First-principles data

| compound | space group | theory | remark | formation energy per atom [eV atom⁻¹] |
|---|---|---|---|---|
| MnSe2O5 | C2/c, monoclinic | PBE+U | - | -1.49 |
| NiRuGe2 | Pmc2_1, orthorhombic | RPBE | doubtful: it includes the strain energy of another functional's geometry | -0.10 |
| BiSb5Te6 | P3m1, trigonal | PET-OMAD-S+D3(BJ) (machine-learned potential) | - | -0.10 |
| Ga2In2AsSb3 | Pmm2, orthorhombic | DFT (r2SCAN) | - | -0.25 |
| ZrAl2PbO6 | Imm2, orthorhombic | DFT (PBE) | - | -2.59 |
| SnGeS2 | P4/mmm, tetragonal | DFT (PBEsol) | - | -0.34 |
| Zr3CrN4 | Pm-3m | SevenNet-0 (machine-learned potential) | - | -1.31 |
| In4PAsSb2 | Cm, monoclinic | MACE-MPA-0 (machine-learned potential) | - | -0.14 |